DFT results

Formula & Case & Functional & Remark & Result \\
\hline
bilayer of a-Al2O3 on top of a-SiO2 & O vacancy (charge +2; 0.5 Å into the amorphous SiO2 from the interface; nearest its centre are Al at 2.1 Å, O at 2.5 Å and Si at 2.6 Å) in a stack & PBEsol on HSE06 geometries & atoms' shifts narrowly missed their lab check; one small model of the interface & initial-state contribution to the defect-induced Al 2p binding-energy shift of an atom 2.1 Å from the defect's center 2.26 eV; initial-state contribution to the defect-induced O 1s binding-energy shift of an atom 2.5 Å from the defect's center 1.89 eV; initial-state contribution to the defect-induced Si 2p binding-energy shift of an atom 2.6 Å from the defect's center 1.92 eV; initial-state O 1s binding-energy shift caused by the defect (mean over 2 atoms 2.7 Å from the defect's centre, the 3rd highest in value of 3 sorts there) 1.56 eV; initial-state contribution to the defect-induced O 1s binding-energy shift ΔEB of an individual atom 2.7 Å from the defect center (algebraically 2nd highest of 3 distinct shifts at that distance) 1.67 eV; change in O 1s binding energy on introducing the defect (initial-state model, single-atom value, highest among 3 kinds of site 2.7 Å from the defect centre) 1.80 eV \\
Al2O3 on cation-terminated In0.5Ga0.5As(001) & O vacancy (charge 0; 5.8 Å into the amorphous Al2O3 from the interface; nearest its centre are Al at 1.4 Å, Al at 1.7 Å and O at 2.6 Å) in a stack & PBEsol on HSE06 geometries & atoms' shifts narrowly missed their lab check; one small model of the interface; the alloy is an ordered stand-in & initial-state contribution to the defect-induced Al 2p binding-energy shift of an atom 1.4 Å from the defect's center 0.02 eV; initial-state contribution to the defect-induced Al 2p binding-energy shift of an atom 1.7 Å from the defect's center -0.20 eV; defect-induced chemical shift of the oxygen 1s binding energy (initial state, one atom, lower-valued of 2 environments at 2.6 Å from the defect centre) 0.10 eV; defect-induced O 1s BE shift without final-state effects (one atom 2.6 Å from the defect center, higher signed value of the 2 site types there) 0.42 eV; initial-state contribution to the defect-induced Al 2p binding-energy shift of an atom 2.6 Å from the defect's center 0.18 eV; initial-state contribution to the defect-induced O 1s binding-energy shift of an atom 2.7 Å from the defect's center 0.16 eV \\